First-principles data

According to r2SCAN meta-GGA, KTh₂Te₂Se (space group P-3m1) has a density of 7.02 g/cm³, an energy above competing phases of -32 meV/atom, a cohesive energy of 4.87 eV/atom and a states at Fermi level of 0.47 per eV per atom.

At the r2SCAN meta-GGA level, LiBeSb (space group P6₃mc) shows a density of 4.50 g/cm³, an energy above competing phases of 15 meV/atom and a cohesive energy of 2.97 eV/atom.

At the r2SCAN meta-GGA level, Tl₂SiO₅ (space group C2/c) shows a density of 7.89 g/cm³, an energy above competing phases of 23 meV/atom and a cohesive energy of 4.48 eV/atom.

At the r2SCAN+rVV10 level, KYCdSeS₂ (space group R3m) shows a density of 4.00 g/cm³, an energy above competing phases of 27 meV/atom and a cohesive energy of 4.26 eV/atom.